Simulation summary

[r²SCAN] Al2EuGa2(100) slab (space group No. 139), 4.2 Å film: DOS within ~0.2 eV of E_F = 0.712 states/eV per atom, DOS spin polarization near E_F = 70.12 %, largest local spin magnetic moment μ_spin = 7.019 Bohr magnetons
[PBEsol+D3(BJ)] AlBaSi2Zn(100) slab (space group No. 119), 8.9 Å film: DOS within ~0.2 eV of E_F = 0.305 states/eV per atom
[BEEF-vdW] GaHf2Nb (space group No. 123): DOS within ~0.2 eV of E_F = 0.999 states/eV per atom, average v_F = 3.611 10⁵ m/s
[r²SCAN] MgPdSr, (100)-oriented film, about 8 Å thick: DOS within ~0.2 eV of E_F = 0.399 states/eV per atom
[r²SCAN] FeO6Sr2Ta, (010)-oriented film, about 11 Å thick, with Se for the outermost O: DOS within ~0.2 eV of E_F = 0.152 states/eV per atom, DOS spin polarization near E_F = 2.66 %, largest local spin magnetic moment μ_spin = 3.989 Bohr magnetons
[HSEsol] FeNb8 (space group No. 69): DOS within ~0.2 eV of E_F = 0.818 states/eV per atom
[r²SCAN] Fe5Pt4Ni (space group Pmmm), (110) surface, 4.3 Å film: DOS within ~0.2 eV of E_F = 0.777 states/eV per atom, largest local spin magnetic moment μ_spin = 3.366 Bohr magnetons
[r2SCAN+SOC] Ag3Cu (space group P4/mmm): DOS within ~0.2 eV of E_F = 0.270 states/eV per atom, average v_F = 10.49 10⁵ m/s
[r²SCAN] Al2ScSi(100) slab (space group No. 119), 9.7 Å film: DOS within ~0.2 eV of E_F = 0.450 states/eV per atom
[PBEsol] Cu2Sn4Sr3 (space group No. 12): DOS within ~0.2 eV of E_F = 0.505 states/eV per atom
[r2SCAN+SOC] PdAuAgIn (space group I-4m2), (100) surface, 10.4 Å film (remark: doubtful): DOS within ~0.2 eV of E_F = 0.359 states/eV per atom
[r²SCAN] Ca2Pd3Sb2(100) slab (space group No. 12), 9.9 Å film: DOS within ~0.2 eV of E_F = 0.472 states/eV per atom
[r²SCAN] HfInPtRh(100) slab (space group No. 119), 4.2 Å film: DOS within ~0.2 eV of E_F = 0.398 states/eV per atom
[LDA] AlCNbZr(11-20) slab (space group No. 164), 8.0 Å film: DOS within ~0.2 eV of E_F = 0.693 states/eV per atom
[PBEsol] Au3Cu, (0001) film, about 12 Å thick ({0001} on the underlying hexagonal axes), with Pd for the outermost Au: DOS within ~0.2 eV of E_F = 0.438 states/eV per atom
[r²SCAN] IrRh2Co4 (space group C2/m), (100) surface, 4.2 Å film: DOS within ~0.2 eV of E_F = 1.004 states/eV per atom, DOS spin polarization near E_F = -42.88 %, largest local spin magnetic moment μ_spin = 2.074 Bohr magnetons
[LDA+SOC] Co3Cr(0001) slab (space group No. 194), 3.9 Å film (remark: doubtful): DOS within ~0.2 eV of E_F = 1.269 states/eV per atom, largest local spin magnetic moment μ_spin = 1.270 Bohr magnetons, maximum magnitude of the site-projected orbital moment = 0.049 Bohr magnetons
[r²SCAN] HfPTe (space group Immm), (010) surface, 11.1 Å film: DOS within ~0.2 eV of E_F = 0.082 states/eV per atom
[PBEsol] In2NZr6(111) slab (space group No. 225), 10.3 Å film: DOS within ~0.2 eV of E_F = 1.402 states/eV per atom
[PBEsol] FeNb2Ta3 (space group No. 65): DOS within ~0.2 eV of E_F = 0.880 states/eV per atom, DOS spin polarization near E_F = 1.66 %, Hill-averaged shear modulus G_H = 56.78 GPa, Young's modulus E in the Hill approximation = 156.1 GPa, largest local spin magnetic moment μ_spin = 0.426 Bohr magnetons, Hill-averaged Poisson ratio = 0.374
[BLYP] Pd2Pt3Zn4(11-20) slab (space group No. 164), 8.5 Å film: DOS within ~0.2 eV of E_F = 0.313 states/eV per atom
[HSE06] YZn2Zr (space group No. 123): DOS within ~0.2 eV of E_F = 0.580 states/eV per atom, average v_F = 3.317 10⁵ m/s
[PBEsol] Mo8TaW2(110) slab (space group No. 12), 8.3 Å film: DOS within ~0.2 eV of E_F = 0.915 states/eV per atom
[r²SCAN] L12 Pd3V(111) slab, 6.6 Å film (remark: doubtful): DOS within ~0.2 eV of E_F = 0.859 states/eV per atom